HfZr2O [C2/c], (11-1) surface by LDA => surface energy 2.2 J/m2
Ba3(PSe4)(PO4) [P-1], (001) surface plane by r2SCAN+rVV10 => surface energy 0.3 J/m2
Ta6Mo [C2/m], (10-1) surface plane by r2SCAN+rVV10 => surface energy 3.1 J/m2
TmIr [Pm-3m], (111) surface plane by r²SCAN => surface energy 1.9 J/m2
ScZrMnCo3 [R3m], (11-20) surface by r²SCAN => surface energy 2.2 J/m2
Tb3Si2S8I [C2/c], (101) surface plane by r²SCAN => surface energy 0.4 J/m2
LaRh4Bi12 [Im-3], (100) surface plane by r2SCAN+rVV10 => surface energy 0.7 J/m2
PbTi2O5 [Pmmn], (001) surface plane by r²SCAN => surface energy 0.5 J/m2
Mn2NbS6 [C2/m], (001) surface by r2SCAN+rVV10 => surface energy 0.2 J/m2
BaIBr (barium bromide iodide) [Pnma], (112) surface plane by r2SCAN+rVV10 => surface energy 0.4 J/m2
Li3Ba2NbN4 [C2/c], (100) surface plane by r2SCAN+rVV10 => surface energy 0.9 J/m2
MgCdGe2P4 [I-4], (001) surface plane by r2SCAN+rVV10 => surface energy 1.0 J/m2
BaPd5Sn3 [Cmcm], (001) surface plane by r²SCAN => surface energy 1.0 J/m2
FeSi-type rhenium monosilicide, (210) surface plane by r²SCAN => surface energy 2.6 J/m2
Er4Zr3O12 [P-1], (01-2) surface plane by r²SCAN => surface energy 1.1 J/m2
Sc8MgTi9B36 [R-3m], (01-12) surface by r²SCAN => surface energy 2.8 J/m2